First-principles data

Formula & Space group & Case & Theory & Remark & Result & measured \\
\hline
tetragonal cobalt diantimonide & I4/mcm, no. 140 & - & MACE-MPA-0 (machine-learned potential) & - & elastic stiffness constant C44 12.55 GPa; Voigt-Reuss-Hill Poisson ratio ν_VRH 0.390; vL (polycrystal) 4.118 km s⁻¹; polycrystalline shear wave velocity 1.747 km s⁻¹; Debye characteristic temperature from elastic data 218.2 K & - \\
monoclinic Ag2 Ga2 S1 Se3 & C2, no. 5 & - & SevenNet-0 (machine-learned potential) & without LO-TO splitting & highest Γ-point phonon frequency 292 cm-1 & - \\
AgCu4Sn & F-43m & - & LDA & without LO-TO splitting & highest Γ-point phonon frequency 341 cm-1 & - \\
monoclinic rhodium diarsenide & P21/c, no. 14 & - & PBEsol & - & theoretical E_gap 0.27 eV & optical gap 1.15 eV (300 K, direct) \\
CaMgGe & P4/nmm & - & HSE06 & - & frequency of the lowest Γ-point optical mode (negative values denote imaginary frequencies) 111.1 cm-1 & - \\
cubic In1 O1 Sr3 & Pm-3m, no. 221 & under biaxial strain of +2% in the (001) plane, other dimensions fixed & HSE06 & - & theoretical E_gap 0.00 eV & - \\
tetragonal Mo3 Nb2 Ta1 & P4/mmm, no. 123 & - & PBEsol & without LO-TO splitting & highest Γ-point phonon frequency 256 cm-1 & - \\
Cu3Al5 & Fmm2 & - & EAM (force field) & - & cell volume per atom 15.1 A^3/atom & - \\
rhombohedral Mg2 S2 Se3 Zn3 & R3m, no. 160 & - & HSE06 & - & average electron effective mass 0.18 m_0 & - \\
Rb2CaMgSb2 & P-4m2 & - & LDA & - & frequency of the lowest Γ-point optical mode (negative values denote imaginary frequencies) 62.95 cm-1 & - \\
monoclinic O7 Si2 Sr1 Zr1 & C2, no. 5 & - & r²SCAN & - & frequency of the lowest Γ-point optical mode (negative values denote imaginary frequencies) 56.54 cm-1; mean electronic dielectric constant ε∞ 3.188; static refractive index n(0) averaged over directions 1.786 & - \\
Y2AuGe & Amm2 & - & LDA & doubtful: it includes the strain energy of another functional's geometry & ΔHf -0.93 eV/atom & - \\